Simulation summary

At the LAK on r2SCAN geometries level, an O atom (bonded to 1 In and 2 Ga; 2.77 Å from the defect) at an O vacancy (charge +2; the missing O was bonded to 1 In, 2 Ga and 1 Zn; nearest metals Ga at 2.1 Å, Ga at 2.2 Å, In at 2.5 Å, Zn at 2.8 Å and Ga at 3.7 Å) in amorphous InGaZnO₄ with a low mass density of 5.53 g cm⁻³ (remark: such values missed their lab check; a learned potential made the glass) shows a C_Q (e²qQ/h) of ¹⁷O of 4.98 MHz.